Rh(CH2CHCH2)2(ads) → Rh(CH2CHCH2)(CH2CHCH)(ads) + H(ads) on RhAl(110) with mixed Al/Rh termination
functional: optB88-vdW//rev-vdW-DF2
remark: this method puts whole depositions too far uphill
surface reaction energy ΔE, each adsorbate in its own cell: -0.47 eV

Ti-alloyed polar Pca2₁ Hf0.5Zr0.5O2 with Ti on 6.25% of cation sites, (001) film at 0% biaxial strain, one quasi-random Hf15Zr15Ti2O64 cell
functional: r2SCAN+rVV10
⟨Z*⟩ of Ti: 5.24 e
⟨Z*⟩ of Hf: 5.27 e
⟨Z*⟩ of Zr: 5.35 e
⟨Z*⟩ of O: -2.65 e